With HSEsol, we obtain for Ca₂Mg₆Y(101̄0) [P6/mmm, hexagonal] (7.9 Å slab) (remark: doubtful: it includes the strain energy of another functional's geometry) a surface energy γ of 0.73 J m-2.

Calculations on a neutral At vacancy in Ca2SbAt [R-3m] (28-atom cell) with TPSS yield a calculated widest band gap in the vicinity of the Fermi level of 0.488 eV and a calculated E_LUMO − E_HOMO of 0.256 eV.

With HSE06, we obtain for the (0001) surface of Ca3InN3 [P63/m] (12.5 Å film) a mean nearest-neighbour distance of 2.233 Å, an extent of the slab's atomic coordinates along the surface normal of 10.66 Å and a minimum interatomic distance of 2.087 Å.

With r2SCAN+SOC, we obtain for a neutral V_{F} center (6-fold site) in Cs₂ZnF₅ [P4/mmm, tetragonal] (32 atoms per supercell, pure elements as reference) (remark: doubtful: it includes the strain energy of another functional's geometry) a defect formation enthalpy ΔHf of 0.66 eV.